According to r2SCAN, BaSi2-type BaGe₂ (temperature: 900, doping: 20) has an n-type conductivity mass at 900 K and a doping level of 10²⁰ cm⁻³ of 1.06 m_0, a complexity factor Nv*K* at an electron doping level of 10²⁰ cm⁻³ and T = 900 K of 2.6, a power factor S²σ at optimal electron doping at 900 K for a relaxation time of 10 fs of 52.7 μW/(cm K²), a peak thermoelectric power factor (PF) for electrons along the most favorable axis at 900 K with a constant relaxation time of 10 fs of 79.3 μW/(cm K²), an n-type power factor anisotropy at 900 K (best-axis peak over worst-axis value at the same doping) of 3.0 and a conductivity effective mass at a hole concentration of 10²⁰ cm⁻³ and 900 K of 1.39 m_0.